Calculated properties

According to RPA@r2SCAN, ScAlRu2 (space group Fm-3m, No. 225) has a formation energy of -0.54 eV per atom.
At the LDA level, Al4GeO8 (space group C2/m, No. 12) (remark: doubtful: it includes the strain energy of another functional's geometry) shows a formation energy of -3.07 eV per atom.
At the r2SCAN level, Ag2CdGeSe3Te (space group Cm, No. 8) (+1.6% isotropic strain within the (010) plane) shows a longest Te bond length in the first coordination shell of 2.865 angstrom and a strain component in the direction normal to (010) of -1.564 %.
According to rVV10, RaGa2Br6 (space group R3) has an electron effective mass m* of 1.17 mₑ.
At the r2SCAN+SOC level, MgSc3Pd2 (space group P4/mmm, No. 123) shows a formation energy of -0.63 eV per atom.
According to BEEF-vdW, CaLa2Zn3 (space group P4/mmm, No. 123) has a formation energy of -0.33 eV per atom.
According to PET-MAD-S 1.6 (machine-learned potential), CsPbBiF6 (space group P312, No. 149) has a single-crystal elastic constant C44 of 8.27 GPa, a VRH Poisson's ratio of 0.371, a vL (polycrystal) of 2.256 km s⁻¹, a speed of sound (shear waves, polycrystal) of 1.022 km s⁻¹ and a Debye temperature derived from elastic moduli of 117.9 K.
According to r2SCAN, Pb3GeO (space group Imma, No. 74) has a calculated density of 9.688 g/cm³, an avg. NN distance rNN of 2.627 angstrom, an a-axis lattice constant of 7.017 angstrom, a lattice constant b of 9.856 angstrom, a unit-cell parameter c of 7.041 angstrom and an avg. NN distance at the Pb site (2 neighbors) of 2.548 angstrom.
At the r2SCAN level, TiTaC2 (space group P4mm) shows a formation energy of -0.95 eV per atom.
According to PBEsol, TaNbSiC3 (space group P3m1, No. 156) (keeping the TaCrSiC3 lattice) has a lowest zone-center optical phonon frequency (negative if imaginary) of 49.13 cm⁻¹.
At the PET-OMat-S (machine-learned potential) level, SrGe2S3 (space group P-3m1, No. 164) (remark: without LO-TO splitting) shows a highest optical phonon frequency at Γ of 256 cm⁻¹.
According to r2SCAN, AgGaSe2O8 (space group C2/m, No. 12) (-3% isotropic strain within the (001) plane) has a volume of 12.8 Å³/atom.
According to PBEsol, BeCdGe2As4 (space group I-4, No. 82) (uniaxial strain ∥ [001]: +2%) has a volume of 22.3 Å³/atom.
According to MS-PBEl, monoclinic AlNbO4 (space group C2/m, No. 12) has a theoretical minimum direct energy gap of 4.099 eV.
At the PET-OMAD-S (machine-learned potential) level, Sr2Pd2SbAs (space group C2/m, No. 12) shows an incompressibility of 63 GPa.
According to rVV10, TiBr2Cl (space group P1) has an incompressibility of 22 GPa.